Computed values

| Crystal | Symmetry | Theory | Result | expt. |
|---|---|---|---|---|
| HgAsO$_{3}$ | P$\bar{3}$1m, no. 162 | r2SCAN+rVV10 | density 6.91 g/cm3; signed distance to the hull of all other phases (positive above) -8 meV atom⁻¹; cohesion energy 3.56 eV/atom | - |
| Ba3O(CO4) | Pnma | r2SCAN | density 5.83 g/cm3; signed distance to the hull of all other phases (positive above) 54 meV atom⁻¹; cohesion energy 5.64 eV/atom | - |
| In$_{2}$ZrBr$_{6}$ | P4/mnc, no. 128 | r2SCAN+rVV10 | density 4.70 g/cm3; signed distance to the hull of all other phases (positive above) 5 meV atom⁻¹; cohesion energy 3.48 eV/atom | - |
| Y$_{4}$N$_{2}$Te$_{3}$ | C2/m, no. 12 | r2SCAN | density 5.36 g/cm3; cohesion energy 5.44 eV/atom | - |
| Rb2Pt2Sn | Immm | PBE | density 7.59 g/cm3; signed distance to the hull of all other phases (positive above) 22 meV atom⁻¹; cohesion energy 3.40 eV/atom; N(E$_{F}$) 0.53 per eV per atom | - |
| BaSrP2O7 | Cmc21 | r2SCAN+rVV10 | density 4.15 g/cm3; cohesion energy 5.87 eV/atom | - |
| LaPdBi$_{2}$ | P4/nmm, no. 129 | r2SCAN | density 9.96 g/cm3; signed distance to the hull of all other phases (positive above) 25 meV atom⁻¹; cohesion energy 3.95 eV/atom; N(E$_{F}$) 0.67 per eV per atom | - |
| AcAlO$_{3}$ | P6$_{3}$/mmc, no. 194 | r2SCAN | density 8.50 g/cm3; signed distance to the hull of all other phases (positive above) 44 meV atom⁻¹; cohesion energy 6.68 eV/atom | - |
| Cu$_{3}$I$_{2}$Br | Imm2, no. 44 | r2SCAN | density 5.64 g/cm3; signed distance to the hull of all other phases (positive above) 36 meV atom⁻¹; cohesion energy 2.82 eV/atom | - |
| HfCu2 | I4/mmm | r2SCAN | density 11.45 g/cm3; cohesion energy 4.86 eV/atom; N(E$_{F}$) 0.46 per eV per atom | - |
| Mn$_{3}$Ni$_{4}$Sb$_{3}$ | I$\bar{4}$m2, no. 119 | r2SCAN | density 8.06 g/cm3; signed distance to the hull of all other phases (positive above) 52 meV atom⁻¹; cohesion energy 3.89 eV/atom; N(E$_{F}$) 0.41 per eV per atom | - |
| B2 MgTl | - | r2SCAN | density 7.93 g/cm3; signed distance to the hull of all other phases (positive above) 12 meV atom⁻¹; cohesion energy 1.93 eV/atom; N(E$_{F}$) 0.34 per eV per atom | - |
| ScInF6 | P2/c | r2SCAN | density 3.75 g/cm3; signed distance to the hull of all other phases (positive above) 2 meV atom⁻¹; cohesion energy 4.99 eV/atom | - |
| KCu$_{4}$Te$_{3}$ | P4/mmm, no. 123 | r2SCAN+rVV10 | density 6.21 g/cm3; cohesion energy 3.42 eV/atom; N(E$_{F}$) 0.284 per eV per atom | - |
| EuRh$_{2}$As$_{2}$ | I4/mmm, no. 139 | r2SCAN | density 8.83 g/cm3; signed distance to the hull of all other phases (positive above) -15 meV atom⁻¹; cohesion energy 4.68 eV/atom; N(E$_{F}$) 0.55 per eV per atom | - |
| Zr$_{3}$Mn$_{3}$BAs$_{2}$ | P$\bar{6}$2m, no. 189 | r2SCAN | density 7.05 g/cm3; signed distance to the hull of all other phases (positive above) 47 meV atom⁻¹; cohesion energy 5.06 eV/atom; N(E$_{F}$) 0.30 per eV per atom | - |
| matlockite-type strontium fluoride iodide | - | vdW-DF3-opt2 | density 4.95 g/cm3; signed distance to the hull of all other phases (positive above) -55 meV atom⁻¹ | - |
| 4H-stannic selenide | - | optB86b-vdW | density 5.85 g/cm3 | SnSe2 (trigonal, P-3m1): density 6.01 g/cm³ |
| Sc2LiCsO4 | R3m | r2SCAN | density 4.49 g/cm3; signed distance to the hull of all other phases (positive above) 122 meV atom⁻¹; cohesion energy 5.67 eV/atom | - |
| YAuSi | P6$_{3}$mc, no. 186 | PBEsol | density 8.72 g/cm3; N(E$_{F}$) 0.45 per eV per atom | - |
| Ag2TeS3 | Cc | r2SCAN | density 5.14 g/cm3; signed distance to the hull of all other phases (positive above) -15 meV atom⁻¹; cohesion energy 2.89 eV/atom | - |
| rock-salt europous oxide | - | r2SCAN | density 8.67 g/cm3; signed distance to the hull of all other phases (positive above) -105 meV atom⁻¹; cohesion energy 5.54 eV/atom; N(E$_{F}$) 0.47 per eV per atom | density 8.197 g/cm³ |
| SrRu2Si2 | I4/mmm | PBE | density 6.22 g/cm3; cohesion energy 5.51 eV/atom; N(E$_{F}$) 0.39 per eV per atom | - |
| Zn$_{2}$SnS$_{4}$ | I$\bar{4}$2m, no. 121 | r2SCAN+rVV10 | density 4.07 g/cm3; cohesion energy 3.46 eV/atom | - |